DFT results

Crystal  Symmetry  Case  Functional  Remark  Result
SrPdAuGe2  F222  -  r2SCAN+SOC  -  calculated energy band gap 0.00 eV
In3Al4SbAs6  Cm  -  GW (G₀W₀@r2SCAN)  -  calculated energy band gap 1.34 eV
c-sodium tetraselenophosphate  -  -  PBEsol  -  calculated energy band gap 0.97 eV
HfWIn4  F-43m  -  HSE03  -  calculated energy band gap 0.00 eV
Ca2MgAsClI2  Pm  -  PBEsol  without LO-TO splitting  highest phonon wavenumber at q = 0 (without LO–TO splitting) 330 cm^-1
KMg2InSe2S2  Fmm2  -  PBEsol  -  formation energy per atom -1.04 eV atom⁻¹
Pd2Tl3  P-3m1  -  rVV10  -  V/N 23.7 A^3/atom
K6Ag2IBr3  C2  -  MS-B86bl  doubtful: it includes the strain energy of another functional's geometry  formation energy per atom -1.07 eV atom⁻¹
MgHfAu2  Fm-3m  -  SCAN+rVV10  -  V/N 17.6 A^3/atom
NbRh2Hg  Fmmm  -  PBEsol  -  electronic density of states near the Fermi level (within about 0.4 eV) 0.454 states/eV per atom; frequency of the highest optical mode at Γ in the computed cell 215.9 cm^-1
LaCuAl3  I4mm  -  HSE06  doubtful: it includes the strain energy of another functional's geometry  formation energy per atom -0.54 eV atom⁻¹
AgIn2AsS2  I-4m2  -  PBEsol+D3(BJ)  doubtful: it includes the strain energy of another functional's geometry  formation energy per atom -0.32 eV atom⁻¹
MgYPdAg  F-43m  -  r2SCAN+D3(BJ)  -  electronic density of states near the Fermi level (within about 0.2 eV) 0.606 states/eV per atom; average Fermi velocity 6.414 10⁵ m/s
K3NaH2O2Cl2  Pm  -  r²SCAN  -  me* 0.47 m₀
Mg2BrI3  Pm  -  r2SCAN+D3(BJ)  -  me* 0.56 m₀
BaSrZnP2  Cmc21  -  r²SCAN  without LO-TO splitting  highest phonon wavenumber at q = 0 (without LO–TO splitting) 277 cm^-1
HfVGe4  C2/m  -  PET-OMat-S (machine-learned potential)  -  Hill-averaged shear modulus GH 59.27 GPa; VRH Young's modulus 151.9 GPa; Poisson's ratio (Voigt–Reuss–Hill average) 0.281; polycrystalline P-wave velocity 4.734 km/s; vt (polycrystal) 2.610 km/s; Debye temperature from elastic constants 339.9 K
Ti2ZnSi  P4/mmm  -  SevenNet-0 (machine-learned potential)  -  Hill-averaged shear modulus GH 55.12 GPa; VRH Young's modulus 144.5 GPa; elastic constant C11 190.0 GPa; elastic constant C12 95.05 GPa; elastic constant C13 83.36 GPa; elastic constant C33 243.4 GPa
K2PtSb2  Cmcm  -  HSE06  -  formation energy per atom -0.57 eV atom⁻¹
stannite Cu2HgSiTe4  I-42m  +0.8% uniaxial strain along [100]  PET-OMat-S (machine-learned potential)  -  V/N 28.8 A^3/atom
GaSnSbTe4  R3m  -  optB88-vdW  -  electronic density of states near the Fermi level (within about 0.2 eV) 0.366 states/eV per atom
TiMo6  R-3m  -  HSE06  without LO-TO splitting  highest phonon wavenumber at q = 0 (without LO–TO splitting) 294 cm^-1
Hf5Ni3  P4/mmm  -  HSE06  -  electronic density of states near the Fermi level (within about 0.2 eV) 0.576 states/eV per atom
CsGaSbH  P3m1  -  r²SCAN  -  mass per unit volume 4.741 g/cm^3; mean NN distance 2.195 Å; lattice parameter a 4.439 Å; c lattice constant 6.679 Å; average Sb-site bond length (3 nearest neighbors) 2.704 Å